{"formula": "HfRe", "sg": "Pm-3m, #221", "xc": "DFT (PBEsol)", "EPC constant λ": 0.271, "electron MFP at 300 K [nm]": 15.43}
{"formula": "Ca3Ag2Cu", "sg": "Cmmm, #65", "xc": "DFT (r2SCAN)", "EPC constant λ": 0.421, "electron MFP at 300 K [nm]": 8.004}
{"formula": "Zr4O", "sg": "Pm-3m", "xc": "DFT (PBEsol)", "EPC constant λ": 0.403, "electron MFP at 300 K [nm]": 5.917}
{"formula": "GaAlNAs", "sg": "P2221, #17", "case": "(010) plane strained biaxially by -2%", "xc": "DFT (PBEsol)", "EPC constant λ": 0.335, "electron MFP at 300 K [nm]": 7.685}
{"formula": "ZrMoN", "sg": "Pmn21, #31", "case": "fixed TiMoN cell", "xc": "DFT (PBEsol)", "EPC constant λ": 0.428, "electron MFP at 300 K [nm]": 6.155}
{"formula": "Ta2WTiC4", "sg": "Amm2, #38", "xc": "DFT (r2SCAN)", "EPC constant λ": 0.671, "electron MFP at 300 K [nm]": 3.063}
{"formula": "Ta2HfW3", "sg": "Cmmm", "case": "on the lattice of Ta2NbW3", "xc": "DFT (r2SCAN)", "EPC constant λ": 0.823, "electron MFP at 300 K [nm]": 5.728}
{"formula": "VW", "sg": "Fd-3m, #227", "case": "SL with (m, n) = (2, 2)", "xc": "DFT (PBEsol)", "EPC constant λ": 0.405, "electron MFP at 300 K [nm]": 9.018}
{"formula": "Li3Zn", "sg": "Fm-3m", "xc": "DFT (r2SCAN)", "remark": "doubtful: two programs disagree under PBEsol", "EPC constant λ": 0.867}
{"formula": "half-Heusler ScPtSn", "xc": "DFT (r2SCAN)", "EPC constant λ": 0.436, "electron MFP at 300 K [nm]": 4.811}
{"formula": "zirconium monogermanide (ZrGe)", "sg": "Fm-3m, #225", "xc": "DFT (r2SCAN)", "EPC constant λ": 0.178, "electron MFP at 300 K [nm]": 14.79}
{"formula": "fcc iridium", "sg": "Fm-3m, #225", "case": "under uniaxial strain of +0.8% in the [110] direction", "xc": "DFT (PBEsol)", "EPC constant λ": 0.398, "electron MFP at 300 K [nm]": 9.069, "measured": "unstrained Ir (Fm-3m): electron–phonon coupling constant = 0.34 (by McMillan's formula)"}
{"formula": "Zr2AuZn", "sg": "Pmm2, #25", "xc": "DFT (r2SCAN)", "EPC constant λ": 0.810, "electron MFP at 300 K [nm]": 2.085}
{"formula": "IrSi2", "sg": "Cmce", "xc": "DFT (r2SCAN)", "EPC constant λ": 0.272, "electron MFP at 300 K [nm]": 13.77}
{"formula": "Pd2Au", "sg": "Immm", "xc": "DFT (r2SCAN)", "EPC constant λ": 0.278, "electron MFP at 300 K [nm]": 14.52}
{"formula": "TiW", "sg": "P21/m, #11", "xc": "DFT (r2SCAN)", "EPC constant λ": 0.610, "electron MFP at 300 K [nm]": 3.730}